* MoSSe (Se-Mo-S upward) sliding atop MoSSe (S-Mo-Se upward) from AbA BcB to AbA CaC stacking, compressed along the stacking direction at 4 GPa, stacking written bottom first, anions in caps: DFT-LDA (remark: not checked against measurements) shear domain wall energy (Frenkel-Kontorova model) 1.598 eV/nm, line energy of a tensile domain wall in the Frenkel-Kontorova model 2.555 eV/nm, domain wall width w_tensile (FK model) 3.71 nm
* a bilayer of WSSe (Se-W-S from the bottom) on WSSe (S-W-Se from the bottom) sliding from AbA BcB to AbA CaC stacking, under a vertical pressure of 2 GPa, sites lettered from the bottom, anions in capitals: rev-vdW-DF2 (remark: not checked against measurements; sensitive to the choice of valence shells) shear domain wall energy (Frenkel-Kontorova model) 1.248 eV/nm, line energy of a tensile domain wall in the Frenkel-Kontorova model 1.964 eV/nm, domain wall width w_tensile (FK model) 5.07 nm
* bilayer of BiTeI (I-Bi-Te from the bottom) on BiTeI (Te-Bi-I from the bottom) sliding from AbC AcB to AbC BaC stacking, stacking notation starts at the bottom, capitals mark anions: optB86b-vdW (remark: not checked against measurements; sensitive to the choice of valence shells) shear domain wall energy (Frenkel-Kontorova model) 0.445 eV/nm, line energy of a tensile domain wall in the Frenkel-Kontorova model 0.744 eV/nm, domain wall width w_tensile (FK model) 5.07 nm
* a bilayer of BiTeBr (Br-Bi-Te from the bottom) on BiTeBr (Te-Bi-Br from the bottom) sliding from AbC AcB to AbC BaC stacking, sites lettered from the bottom, anions in capitals: r2SCAN+rVV10 (remark: not checked against measurements) shear domain wall energy (Frenkel-Kontorova model) 0.496 eV/nm, line energy of a tensile domain wall in the Frenkel-Kontorova model 0.818 eV/nm, domain wall width w_tensile (FK model) 5.09 nm
* bilayer of WSiGeN4 (N-Ge-N-W-N-Si-N from the bottom) on WSiGeN4 (N-Si-N-W-N-Ge-N from the bottom) sliding from AbBcBbA BcCaCcB to AbBcBbA CaAbAaC stacking, stacking notation starts at the bottom, capitals mark anions: optB86b-vdW (remark: not checked against measurements) shear domain wall energy (Frenkel-Kontorova model) 1.559 eV/nm, line energy of a tensile domain wall in the Frenkel-Kontorova model 2.617 eV/nm, domain wall width w_tensile (FK model) 11.62 nm
* sliding vdW homobilayer of GaS (0° twist, initial stacking AbbA BccB, final stacking AbbA CaaC), ε_xx = ε_yy = +2%, atomic planes listed from the bottom, A/B/C for anions and a/b/c for cations: r2SCAN+rVV10 (remark: not checked against measurements) shear domain wall energy (Frenkel-Kontorova model) 0.730 eV/nm, line energy of a tensile domain wall in the Frenkel-Kontorova model 1.163 eV/nm, domain wall width w_tensile (FK model) 6.71 nm
* parallel bilayer of MoSi2N4 sliding from AbBcBbA BcCaCcB to AbBcBbA CaAbAaC stacking, compressed along the stacking direction at 1 GPa, stacking written bottom first, anions in caps: r2SCAN+rVV10 (remark: not checked against measurements) shear domain wall energy (Frenkel-Kontorova model) 1.856 eV/nm, line energy of a tensile domain wall in the Frenkel-Kontorova model 3.113 eV/nm, domain wall width w_tensile (FK model) 10.66 nm